DFT results

DFT (r2SCAN) run on O8 Si2 Ti1 W1 (space group Imm2) finished: density ρ = 6.159 g/cm³, mean distance to the closest neighbouring atom = 1.790 Å, unit-cell edge length b = 6.220 Å, unit-cell parameter c = 5.902 Å, W–neighbour distance averaged over the 6 closest atoms = 1.973 Å, Ti–neighbour distance averaged over the 6 closest atoms = 2.003 Å
hybrid DFT (HSE06) run on MnP-type platinum monogermanide, (100) in-plane biaxial strain of +1.5% finished: theoretical energy band gap = 0.00 eV; vs measured: unstrained PtGe (B31, Pnma): band gap 0 eV (a metal, no gap)
PET-OMAD-S (machine-learned potential) run on VPd2Ag (space group P4/mmm) finished: Hill shear modulus = 65.01 GPa, modulus of elasticity (Hill average) = 172.8 GPa, C11 = 282.8 GPa, C12 = 87.90 GPa, C13 = 137.3 GPa, C33 = 228.6 GPa
DFT (PBEsol) run on BaAuZnGa2 (space group I-4m2) finished: formation energy = -0.45 eV per atom
DFT (PBEsol) run on Hf1 O8 Sr1 V2 (space group C2/m) finished: V/N = 15.2 Å^3/atom
DFT (PBEsol) run on strontium scandate (space group P2_1/m) finished: Hill shear modulus = 58.91 GPa, modulus of elasticity (Hill average) = 152.8 GPa, Hill-averaged Poisson ratio = 0.297, longitudinal sound velocity vl (polycrystalline) = 6.953 km s⁻¹, transverse acoustic velocity vT in polycrystalline form = 3.737 km s⁻¹
optPBE-vdW run on In6NP4As (space group P3m1), at 1 GPa finished: V/N = 25.1 Å^3/atom
DFT (r2SCAN) run on Al4 As1 P2 Sb1 (space group R3m), pressurized to 4 GPa (remark: without LO-TO splitting) finished: highest optical phonon frequency at Γ = 461 cm-1
DSH run on K2Ba2BiSb (space group P-4m2), -2.25% biaxial strain in the (100) plane finished: theoretical direct band gap = 1.913 eV
DFT (r2SCAN) run on C1 Ge5 (space group P-6m2) (remark: without LO-TO splitting) finished: highest optical phonon frequency at Γ = 624 cm-1
OFR2 run on Hf2 Ta1 W3 (space group P4/mmm) finished: formation energy = 0.10 eV per atom
hybrid DFT (HSE06) run on Br1 I1 Pb1 (space group P2_1/m), (100) in-plane biaxial strain of -2% finished: theoretical direct band gap = 3.210 eV